[r2SCAN meta-GGA] melt-quenched amorphous FeZrNiY (atomic ratio Fe:Zr:Ni:Y = 59:19:14:8) (remark: a learned potential made the glass): mass density (ρ) = 7.151 g cm⁻³, mean coordination = 12.2, average nearest-neighbor bond length = 2.769 Å, E_form = 0.0107 eV per atom
[r2SCAN+rVV10] glassy In–Ge–O (35.8 at.% In, 3.5 at.% Ge and 60.7 at.% O) (remark: a learned potential made the glass): mass density (ρ) = 6.756 g cm⁻³, modulus of elasticity = 103 GPa, average cation CN = 5.59, average nearest-neighbor bond length = 2.141 Å, E_form = -1.79 eV per atom
[r2SCAN+rVV10] glassy Hf–Ti–Si–O (25.7 at.% Hf, 4.3 at.% Ti, 3.3 at.% Si and 66.7 at.% O) (remark: a learned potential made the glass): mass density (ρ) = 8.030 g cm⁻³, modulus of elasticity = 138 GPa, average cation CN = 6.01, average nearest-neighbor bond length = 2.048 Å, E_form = -3.58 eV per atom
[r2SCAN+rVV10] glassy Si–Li–Na–O (25.8 at.% Si, 10.2 at.% Li, 4.9 at.% Na and 59.1 at.% O) (remark: a learned potential made the glass): mass density (ρ) = 2.305 g cm⁻³, modulus of elasticity = 63.5 GPa, average cation CN = 4.06, average nearest-neighbor bond length = 1.825 Å, E_form = -2.82 eV per atom
[r2SCAN+rVV10] amorphous Si21Te79 (remark: a learned potential made the glass): mass density (ρ) = 4.901 g cm⁻³, modulus of elasticity = 17.5 GPa, mean coordination = 2.50, average nearest-neighbor bond length = 2.633 Å, E_form = 0.0474 eV per atom
[r2SCAN+rVV10] glassy Al–Ti–La–O (24.4 at.% Al, 9.2 at.% Ti, 4.6 at.% La and 61.8 at.% O) (remark: a learned potential made the glass): mass density (ρ) = 3.863 g cm⁻³, modulus of elasticity = 125 GPa, average cation CN = 5.12, average nearest-neighbor bond length = 1.968 Å, E_form = -3.32 eV per atom
[r2SCAN+rVV10] glassy GeTeS (atomic ratio Ge:Te:S = 5:35:60) (remark: a learned potential made the glass): mass density (ρ) = 3.763 g cm⁻³, modulus of elasticity = 14.3 GPa, mean coordination = 2.19, average nearest-neighbor bond length = 2.389 Å, E_form = 0.0775 eV per atom
[r2SCAN+rVV10] amorphous Hf63Zr25La12 oxide (remark: a learned potential made the glass): mass density (ρ) = 7.908 g cm⁻³, modulus of elasticity = 136 GPa, average cation CN = 6.43, average nearest-neighbor bond length = 2.163 Å, E_form = -3.72 eV per atom
[a learned potential] glassy GeSiSbTe (atomic ratio Ge:Si:Sb:Te = 5:13:11:71): mass density (ρ) = 5.167 g cm⁻³, number of atoms per unit volume = 27.96 atoms/nm³, mean coordination number ⟨r⟩ = 2.659
[r2SCAN+rVV10] glassy Si–B–Mg–O–N (30.1 at.% Si, 6.9 at.% B, 6 at.% Mg, 17.7 at.% O and 39.3 at.% N) (remark: a learned potential made the glass): mass density (ρ) = 2.767 g cm⁻³, modulus of elasticity = 170 GPa, average cation CN = 3.91, average nearest-neighbor bond length = 1.743 Å, E_form = -1.56 eV per atom
[r2SCAN+rVV10] glassy SiSe (atomic ratio Si:Se = 38:62) (remark: a learned potential made the glass): mass density (ρ) = 3.198 g cm⁻³, modulus of elasticity = 15.8 GPa, mean coordination = 2.76, average nearest-neighbor bond length = 2.297 Å, E_form = -0.363 eV per atom
[r2SCAN+rVV10] glassy SnGeSiTe (atomic ratio Sn:Ge:Si:Te = 13:20:25:42) (remark: a learned potential made the glass): mass density (ρ) = 5.000 g cm⁻³, modulus of elasticity = 33.5 GPa, mean coordination = 3.18, average nearest-neighbor bond length = 2.653 Å, E_form = 0.0261 eV per atom
[r2SCAN+rVV10] amorphous Si36Ge6Sb6Te52 (remark: a learned potential made the glass): mass density (ρ) = 4.483 g cm⁻³, modulus of elasticity = 24.4 GPa, mean coordination = 2.90, average nearest-neighbor bond length = 2.553 Å, E_form = 0.0522 eV per atom
[r2SCAN+rVV10] glassy GaSbTeSe (atomic ratio Ga:Sb:Te:Se = 17:27:50:6) (remark: a learned potential made the glass): mass density (ρ) = 5.581 g cm⁻³, modulus of elasticity = 21.8 GPa, mean coordination = 2.89, average nearest-neighbor bond length = 2.761 Å, E_form = -0.142 eV per atom
[r2SCAN+rVV10] glassy Ti–Ba–Zr–Si–O (18.9 at.% Ti, 9.1 at.% Ba, 5.5 at.% Zr, 2.9 at.% Si and 63.6 at.% O) (remark: a learned potential made the glass): mass density (ρ) = 4.503 g cm⁻³, modulus of elasticity = 86.8 GPa, average cation CN = 6.24, average nearest-neighbor bond length = 2.257 Å, E_form = -3.39 eV per atom
[r2SCAN+rVV10] glassy In–Zn–O (33.7 at.% In, 7.9 at.% Zn and 58.4 at.% O) (remark: a learned potential made the glass): mass density (ρ) = 6.741 g cm⁻³, modulus of elasticity = 111 GPa, average cation CN = 5.39, average nearest-neighbor bond length = 2.139 Å, E_form = -1.74 eV per atom
[r2SCAN+rVV10] glassy Hf–La–Zr–O (18.5 at.% Hf, 9.4 at.% La, 7 at.% Zr and 65.1 at.% O) (remark: a learned potential made the glass): mass density (ρ) = 7.736 g cm⁻³, modulus of elasticity = 127 GPa, average cation CN = 6.57, average nearest-neighbor bond length = 2.228 Å, E_form = -3.75 eV per atom
[r2SCAN+rVV10] glassy Al–La–Mg–O (28.2 at.% Al, 8.2 at.% La, 4.5 at.% Mg and 59.1 at.% O) (remark: a learned potential made the glass): mass density (ρ) = 3.975 g cm⁻³, modulus of elasticity = 114 GPa, average cation CN = 5.02, average nearest-neighbor bond length = 2.029 Å, E_form = -3.31 eV per atom
[r2SCAN+rVV10] glassy Al–Y–Si–O–N (14.9 at.% Al, 12.6 at.% Y, 11.8 at.% Si, 52.9 at.% O and 7.9 at.% N) (remark: a learned potential made the glass): mass density (ρ) = 3.707 g cm⁻³, modulus of elasticity = 112 GPa, average cation CN = 4.85, average nearest-neighbor bond length = 1.984 Å, E_form = -3.08 eV per atom
[a learned potential] amorphous Si54Sr33Al13 oxide: mass density (ρ) = 3.165 g cm⁻³, number of atoms per unit volume = 67.76 atoms/nm³, average cation coordination = 4.997
[r2SCAN+rVV10] glassy Al–Hf–Zr–La–O (14.1 at.% Al, 11.6 at.% Hf, 7.2 at.% Zr, 3.3 at.% La and 63.8 at.% O) (remark: a learned potential made the glass): mass density (ρ) = 6.223 g cm⁻³, modulus of elasticity = 137 GPa, average cation CN = 5.78, average nearest-neighbor bond length = 2.065 Å, E_form = -3.54 eV per atom
[r2SCAN meta-GGA] melt-quenched amorphous MoTiNbP (atomic ratio Mo:Ti:Nb:P = 58:16:12:14) (remark: a learned potential made the glass): mass density (ρ) = 8.250 g cm⁻³, mean coordination = 12.6, average nearest-neighbor bond length = 2.858 Å, E_form = -0.110 eV per atom
[r2SCAN+rVV10] glassy Si–Sr–Al–O (22 at.% Si, 8.6 at.% Sr, 6.7 at.% Al and 62.7 at.% O) (remark: a learned potential made the glass): mass density (ρ) = 2.960 g cm⁻³, modulus of elasticity = 66.2 GPa, average cation CN = 4.76, average nearest-neighbor bond length = 2.000 Å, E_form = -3.13 eV per atom
[r2SCAN+rVV10] glassy GeAsSe (atomic ratio Ge:As:Se = 27:15:58) (remark: a learned potential made the glass): mass density (ρ) = 4.339 g cm⁻³, modulus of elasticity = 19.5 GPa, mean coordination = 2.69, average nearest-neighbor bond length = 2.404 Å, E_form = -0.151 eV per atom